Calculated properties

When Na on Hf's site in monoclinic HfO2 (P21/c) (net spin 1 μB at charge 0 and 0 μB at charge -1, in a metastable form at charge 0) is calculated with HSE06 hybrid DFT, the mass-weighted displacement ΔQ between the charge states (0/-1) is 3.29 amu^½ Å and the largest displacement of an atom between the charge states (0/-1) is 0.17 Å.
When the S(O) defect in InGaZnO4 (P2/m) (cation-ordered model, O sublattice site surrounded by 2 Ga + 2 Zn at 2.03 Å on average, spin moment 1 μB at charge +1 and 0 μB at charge 0, higher-energy local minimum at charge 0) is calculated with DD-r2SCAN (remark: one charge is never the lowest (negative U)), the mass-weighted displacement ΔQ between the charge states (+1/0) is 2.58 amu^½ Å and the largest displacement of an atom between the charge states (+1/0) is 0.21 Å.
We ran HSE06 hybrid DFT on the V(Si)–F(i) complex in diamond cubic Si (total magnetic moment 1 μB for q = 0 and 2 μB for q = -1) (remark: the spin is unsure) and found that its mass-weighted displacement ΔQ between the charge states (0/-1) is 4.18 amu^½ Å and its largest displacement of an atom between the charge states (0/-1) is 0.34 Å.
When Pt on Ge's site in diamond-cubic Ge (Fd-3m) (net spin 1 μB at charge -1 and 0 μB at charge -2) is calculated with DD-r2SCAN (remark: the spin is unsure), the mass-weighted displacement ΔQ between the charge states (-1/-2) is 3.29 amu^½ Å and the largest displacement of an atom between the charge states (-1/-2) is 0.14 Å.
We ran HSE06 hybrid DFT on the Pd(Al) defect in corundum (Al2O3) (total magnetic moment 0 μB for q = +1 and 1 μB for q = 0) and found that its mass-weighted displacement ΔQ between the charge states (+1/0) is 1.37 amu^½ Å and its largest displacement of an atom between the charge states (+1/0) is 0.15 Å.
When the As(N) defect in beta-Si3N4 (P6_3/m) (at the N site with 3 Si neighbors (average distance 1.74 Å), spin moment 1 μB in the -1 charge state and 0 μB in the -2 charge state, with the -2 charge state in a metastable structure) is calculated with r2SCAN meta-GGA (remark: one charge is never the lowest (negative U)), the mass-weighted displacement ΔQ between the charge states (-1/-2) is 2.71 amu^½ Å and the largest displacement of an atom between the charge states (-1/-2) is 0.27 Å.
When the N(i) defect in 4H-SiC (total magnetic moment 0 μB for q = +1 and 1 μB for q = 0) is calculated with HSE06 hybrid DFT, the mass-weighted displacement ΔQ between the charge states (+1/0) is 0.80 amu^½ Å and the largest displacement of an atom between the charge states (+1/0) is 0.08 Å.
When the Mo(i) defect in wurtzite GaN (total magnetic moment 2 μB for q = +2 and 1 μB for q = +1) is calculated with DD-r2SCAN, the mass-weighted displacement ΔQ between the charge states (+2/+1) is 5.55 amu^½ Å and the largest displacement of an atom between the charge states (+2/+1) is 0.50 Å.
When the Sn(Si) defect in quartz (SiO2) (P3_221) (total magnetic moment 0 μB for q = 0 and 1 μB for q = -1) is calculated with HISS (remark: the same atoms are lower as another defect), the mass-weighted displacement ΔQ between the charge states (0/-1) is 6.52 amu^½ Å and the largest displacement of an atom between the charge states (0/-1) is 0.82 Å.
When the Cr(Ga) defect in beta-Ga2O3 (at the Ga site with 4 O neighbors (average distance 1.84 Å), spin moment 1 μB in the +2 charge state and 2 μB in the +1 charge state, with the +1 charge state in a metastable structure) is calculated with HISS, the mass-weighted displacement ΔQ between the charge states (+2/+1) is 1.96 amu^½ Å and the largest displacement of an atom between the charge states (+2/+1) is 0.12 Å.